Calculated properties

We ran SevenNet-0 (machine-learned potential) on cubic Mo₃V (Fm-3m) (at a pressure of 7.5 GPa) and found that its volume per atom is 14.8 A^3/atom.
We ran MACE-MPA-0 (machine-learned potential) on tetragonal Pb₃Se₅Sn₂ (I4/mmm) (+1% equibiaxial strain in (001), other strain components zero) and found that its strain energy per atom is 2.058 meV/atom and its average of the two in-plane principal stresses (tension taken as positive) is 1.094 GPa.
When rhombohedral Ge₂Li (R-3m) (uniaxial [0001] strain of +2%) is calculated with r2SCAN meta-GGA, the DOS within ~0.2 eV of EF is 0.338 states/eV per atom, the Fermi-surface average of vF is 6.905 10⁵ m/s, the strain energy per atom is 1.060 meV/atom and the uniaxial stress (tension positive) is 1.038 GPa.
When CsNaCd2Sb2 (P-3m1) (+3% uniaxial strain along [1-100], other dimensions held) is calculated with r2SCAN meta-GGA, the mean nearest-neighbour (NN) spacing is 3.128 Å, the minimum first-shell coordination distance d_min of Cd is 2.904 Å and the longest Cd–neighbour distance in the first coordination sphere is 3.355 Å.
We ran SevenNet-l3i5 (machine-learned potential) on tetragonal Ge₂NbZr₂ (P4/mbm) and found that its K0 is 143 GPa.
When LiCuBi2O2S2 (P-4m2) is calculated with rev-vdW-DF2 (remark: doubtful), the hole effective mass mh* harmonically averaged over directions is 0.962 m0.
We ran PET-OMat-S (machine-learned potential) on Ni6Ga2Cd (C2/m) and found that its volume per atom is 12.5 A^3/atom.
We ran AM05 on spinel GeNi₂O₄ (at a pressure of 5 GPa) and found that its largest on-site spin moment is 1.536 μB. In the lab, GeNi2O4 (spinel, Fd-3m) at ambient pressure shows an ordered moment of 2.2 μB (for Ni, neutron diffraction).
When FeMn2PtNi4 (Pmmm) is calculated with HISS (remark: not the ground state), the calculated energy band gap is 0.00 eV.
When triclinic C₁₄H₁₄N₄O₄ (P-1) is calculated with HSE06+BSE, the binding energy Eb of the lowest-energy direct exciton is 2.655 eV.
We ran MS-B86bl on tetragonal O₄Sr₂Ta (I4/mmm) (uniaxial [100] strain of +1.5%) and found that its calculated energy band gap is 0.00 eV.
We ran HSE06 hybrid DFT on Hf5Ru3 (P4/mmm) (remark: without LO-TO splitting) and found that its highest phonon wavenumber at q = 0 (without LO–TO splitting) is 215 cm⁻¹.
We ran SCAN on rhombohedral Ta₅V₂ (R-3m) and found that its DOS within ~0.2 eV of EF is 1.450 states/eV per atom.
We ran DFT (PBEsol) on trigonal As₂CuLuMg (P3m1) and found that its volume per atom is 19.5 A^3/atom.
When monoclinic HgPb₂S₅Sn₂ (Cm) (ε_biax = +0.5% in the (001) plane) is calculated with HSEsol, the calculated energy band gap is 0.92 eV.
We ran HSE06 hybrid DFT on trigonal Co₄MoTa (P-3m1) and found that its DOS within ~0.4 eV of EF is 0.487 states/eV per atom, its spin polarization ratio near the Fermi energy is -13.00 % and its largest on-site spin moment is 2.221 μB.
When K2YBiS4 (P2/m) is calculated with DFT (PBEsol), the total (electronic + ionic) dielectric constant is 18.6.
We ran PET-OMAD-S (machine-learned potential) on orthorhombic CSi₆Sn₃ (Imm2) (ε_biax = -0.5% in the (001) plane) and found that its volume per atom is 21.4 A^3/atom.
We ran rMS-RPBEl on orthorhombic BiSb₃Y₄ (Pmmm) (remark: doubtful: it includes the strain energy of another functional's geometry) and found that its relative energy vs. I4/mmm ordering is -0.498 meV/atom.
We ran DFT (PBEsol) on orthorhombic Al₅Sb₃Te₃ (Pmm2) (ε_biax = +0.5% in the (001) plane) and found that its volume per atom is 30.5 A^3/atom.
We ran HSEsol on monoclinic CrFe₂P₄Ru (Pm) and found that its magnetic moment per atom is 0.42 Bohr magnetons per atom.
We ran DFT (PBEsol) on orthorhombic Hf₃Nb₃Pt₂ (Pmm2) and found that its lowest optical phonon frequency at Γ (imaginary shown as negative) is 87.33 cm⁻¹.
When tetragonal AlCuS₂ (P4₂/m) (lattice parameters set to CuAlSe₂ values) is calculated with PBEsol+D3, the electron effective mass is 1.00 m0. Experiment gives unstrained AlCuS2 (I-42d) an electron mass of 0.12 m_e (single crystal, exciton reflectivity analysis).
When trigonal NO₂Tl (P3₁21) (ε_biax = -1.2% in the (0001) plane) is calculated with r2SCAN meta-GGA (remark: doubtful), the hole effective mass mh* harmonically averaged over directions is 1.498 m0.